Calculations on a free-standing HfO2 slab (parent phase: tetragonal P42/nmc, orientation: (101), cation layers: 5) (-3% biaxially strained bare slab, indexed to a 3.6 × 3.6 × 5.2 Å cell) with r2SCAN+rVV10 (remark: not checked against measurements) yield a mean metal–ligand bond distance ⟨d⟩ in metal layer 1 numbered from the surface and averaged over the two faces of 2.154 Å, a mean metal–ligand bond distance ⟨d⟩ in metal layer 2 numbered from the surface and averaged over the two faces of 2.143 Å and a mean metal–ligand bond distance ⟨d⟩ in metal layer 3 numbered from the surface and averaged over the two faces of 2.140 Å. Calculations on gaseous ZrCl4(thf) (thf: tetrahydrofuran) with PBE0-D3(BJ) yield a permanent dipole moment of 6.84 D, a HOMO level of -8.67 eV, a calculated HOMO-LUMO energy gap of 6.50 eV, a zero-point energy (ZPE) of 326.6 kJ mol⁻¹, a standard molar entropy at 298 K of 503 J/(mol K) and a harmonic vibrational frequency of the most intense IR band of 399 cm⁻¹. With HSE06 + Boltzmann transport with a constant relaxation time, we obtain for LaNiIn (space group P-62m) (r2SCAN structure) (remark: the same calculation in r2SCAN missed its lab check on Hall coefficients for a constant mean free path; so anisotropic that a polycrystal's value can lie far from the mean) a weak-field ordinary Hall coefficient at 295 K with the magnetic field along the a axis of 3.68 ×10⁻¹⁰ m³/C, an ordinary Hall resistivity per unit field ρ_H/B at 295 K for weak B along c (negative for electron-like conduction) of 13.0 ×10⁻¹⁰ m³/C and a directional mean of the ordinary Hall coefficient for ω_cτ ≪ 1 at 295 K (R_H < 0 for electrons) of 6.79 ×10⁻¹⁰ m³/C. With r²SCAN, we obtain for an O atom (neighbours Ga at 1.86 Å (which has 4 O), Ga at 1.87 Å (3 O), Ga at 1.94 Å (4 O); 3.0 Å from the defect) at an O vacancy (charge +1; the missing O was bonded to 1 Ga and 2 Zn; nearest metals Ga at 1.8 Å, Zn at 2.6 Å, Zn at 2.8 Å, In at 3.0 Å and Ga at 3.7 Å) in amorphous InGaZnO4 of low density (4.75 g/cm³) (remark: a learned potential made the glass; this form is never the stable one in HSE06) an integrated s spin density within the atom's PAW sphere of 0.005 electrons and a p spin population ρ_p inside the atom's PAW sphere of 0.055 electrons. Calculations on the reaction Cu(hfac)2 → Cu(hfac)* + hfac* (Cu(hfac)2 = bis(hexafluoroacetylacetonato)copper) on clean copper (111) surface (1.48 nm² supercell, gas pressure 10 Pa) with transition-state theory on r2SCAN+rVV10 (remark: this method missed its lab check on sticking probabilities; a lower, reacted state exists; the adsorbed molecule has a nearly broken bond) yield an Arrhenius parameter E_a for the rate constant from the adsorbed state at 250 °C of 0.06 eV, a log10 of the prefactor of the reaction from the adsorbed state in s⁻¹ at 250 °C of 11.8, a log10 k_fwd (k_fwd in s⁻¹, adsorbed reactant) at 250 °C of 11.2 and a log10 of the forward rate per site in s⁻¹ at 250 °C, ignoring the reverse reaction of 4.0. Calculations on cyclo-C(CH2CH3)(O)CHCHCHCHCH adsorbed on Mo(321) with rev-vdW-DF2 (remark: this method missed its lab check) yield a formation energy w.r.t. CH4(g) + H2O(g) + H2(g) of 4.59 eV. With r2SCAN+rVV10//PBE0-D3(BJ), we obtain for the gas-phase reaction BH2OC(CH3)(CHC(CH3)(O)) → CH3C(O)CHCCH2 + BH2OH (remark: not checked against measurements) a molar reaction enthalpy at 298 K of 221.3 kJ mol⁻¹. With PBEsol on HSE06 geometries, we obtain for iron at the gallium position (Fe_Ga) in wurtzite gallium nitride (charge -1, spin 2, about Cs symmetry, nucleus: Ga with 4 N at 1.90 to 1.96 Å, 3.19 Å from the atom with the most spin, mean of 2 alike) (remark: not a gapped ground state in this method; the isotropic part lacks core polarization) an isotropic hf interaction constant a of ⁶⁹Ga of 5.88 MHz and a b(⁶⁹Ga) (axial hf term, A∥ = a + 2b) of 0.56 MHz. Calculations on the reaction HfCp2Me2 → Hf(C5H5)2Me* + Me* (HfCp2Me2 = bis(cyclopentadienyl)dimethylhafnium) on amorphous MoO3 with 4.1 OH per nm² (a model of molybdenum's native oxide) (1.46 nm² cell, gas at 10 Pa) with transition-state theory on optB88-vdW//r2SCAN+rVV10 (remark: r2SCAN+rVV10 missed its lab check on sticking probabilities; an upper limit; from a constrained structure, not a true saddle; one patch of a glass that a learned potential made; with estimated vibrations) yield a log10 k_fwd (k_fwd in s⁻¹, adsorbed reactant) at 250 °C of 3.6. With B2GP-PLYP-D3(BJ)//ωB97X-D3(BJ), we obtain for gaseous TaS2⁻ (singlet, anion of: tantalum disulfide) an electronic energy of the triplet state with respect to the singlet state of 0.21 eV. Calculations on Al(hfac) adsorbed on Ir(111) (hfac: hexafluoroacetylacetonate) with optB88-vdW//rev-vdW-DF2 (remark: the same calculation in rev-vdW-DF2 missed its lab check) yield a formation energy relative to Al(s), H2O(g), CH4(g), HF(g) and H2(g) of 5.60 eV. With r2SCAN-D4//PBE0-D3(BJ), we obtain for the gas-phase reaction PH2(OMe) → PH2 + OMe (remark: not checked against measurements) a bond dissociation enthalpy at 298 K of 300.4 kJ mol⁻¹.